Simulation summary

## Sc8Cd3Ag [C2/m]
r2SCAN-L results
remark: doubtful: it includes the strain energy of another functional's geometry
E_mix (ref. Sc2Cd and Sc2Ag, both I4/mmm): 9.447 meV per atom